r2SCAN run on YIr2 in P6_3/mmc finished: imaginary part of the interband dielectric function at 3 eV = 18, imaginary part of the interband dielectric function at 5 eV = 7.2
r2SCAN run on C15 PuRu2 finished: DOS at the Fermi level (SOC included) = 1.16 per eV per atom
r²SCAN+U run on LiAgMnCl6 in P-31c finished: mean Bader atomic volume of lithium = 3.5 Å³, mean Bader atomic volume of silver = 18.2 Å³, mean Bader atomic volume of manganese = 8.7 Å³, mean Bader atomic volume of chlorine = 27.0 Å³
r2SCAN run on Ca6MgPd2 in Immm finished: resistivity × MFP, worst axis = 29.9 ×10⁻¹⁶ Ω m²
r²SCAN+rVV10 shifted to the HSE06 gap run on C2H9GaN2 in Cc finished: zero-frequency electronic refractive index = 1.63, electronic dielectric constant = 2.66, real part of the complex refractive index at 589 nm = 1.65, optical birefringence (λ → ∞) = 0.017, birefringence Δn at 589 nm = 0.018, Abbe value = 46
r2SCAN run on La2B4O9 in P-1 finished: electron effective mass for density of states calculations = 18 m₀, effective DOS Nc (T = 300 K) = 2e+21 per cm³, energy distance from the lowest conduction band to the next = 0.01 eV, effective mass of a hole (m*h) = 8.6 m₀, effective hole mass for density of states calculations = 11 m₀, effective density of states at the valence band edge at room temperature = 9.4e+20 per cm³
r²SCAN+rVV10 run on Sr3Au4Sb2 in C2/m finished: mean Bader charge on strontium atoms = 1.46 e, mean Bader charge on gold atoms = -0.81 e, mean Bader charge on antimony atoms = -0.57 e
r2SCAN run on Ti4VSi3 in I4/mcm finished: Si–Si nearest-neighbor distance = 2.45 Å, V–V nearest-neighbor distance = 2.45 Å, nearest-neighbour bond length d(V–Si) = 2.48 Å, nearest-neighbour bond length d(Ti–Si) = 2.60 Å